Simulation summary

Calculations on Fe on Ga's site next to a vacancy of N in wurtzite GaN [P63mc] (charge +3, spin 5/2, about C3v symmetry, nucleus: Ga with 4 N at 1.94 to 1.96 Å, 4.11 Å from the atom with the most spin, mean of 3 alike) with r2SCAN on HSE06 geometries (remark: the isotropic part lacks core polarization; in a test radical the isotropic part was over 25% off the all-electron value) yield an isotropic ⁶⁹Ga hyperfine coupling a of -0.63 MHz and an axial ⁶⁹Ga hyperfine coupling b (A∥ = a + 2b) of 0.26 MHz. Calculations on a Se substitutional on O (Se_O) in IGZO [P2/m, #10] (Ga and Zn ordered in rows, charge +1, spin 1/2, on the O site with 2 Ga and 2 Zn at a mean 2.03 Å, about Cs symmetry, nucleus: Ga with 3 O at 1.81 to 1.88 Å and 1 Se at 2.33 Å, 2.33 Å from the atom with the most spin, mean of 2 alike) with PBEsol on HSE06 geometries (remark: this charge is never the stable one; the isotropic part lacks core polarization) yield an isotropic ⁶⁹Ga hyperfine coupling a of -32.0 MHz and an axial ⁶⁹Ga hyperfine coupling b (A∥ = a + 2b) of -0.74 MHz. Calculations on a Si substitutional on Ga adjacent to an O self-interstitial (Si_Ga–O_i) in monoclinic gallia (charge 0, spin 1/2, on the Ga site with 4 O at a mean 1.84 Å, about C1 symmetry, nucleus: Ga with 6 O at 1.93 to 2.12 Å, 2.6 Å from the atom with the most spin) with HSE (remark: this charge is never the stable one; the isotropic part lacks core polarization) yield an isotropic ⁶⁹Ga hyperfine coupling a of -21.3 MHz and an axial ⁶⁹Ga hyperfine coupling b (A∥ = a + 2b) of -0.50 MHz.